First-principles data

Crystal & Symmetry & Case & Method & Result \\
\hline
ZnAl2Se4 & I-42m & Sn substituting for Al, 1 in 10 & PET-OMat-S (machine-learned potential) & substitution energy E_sub 1.82 eV \\
rhombohedral Ca2Rh3Zn & R-3m & neutral zinc antisite on the rhodium site (ZnRh), 24 atoms per supercell & HSE12s & density of electronic states g(E) within roughly 0.4 eV on either side of the Fermi level 0.401 states/eV per atom \\
B2 CaCd & Pm-3m & - & DFT-LDA & density of electronic states g(E) within roughly 0.4 eV on either side of the Fermi level 0.685 states/eV per atom \\
Co2Al3 & R-3m & (10-11) surface, 7.1 Å film & DFT (PBEsol) & surface energy γ 1.77 J m⁻² \\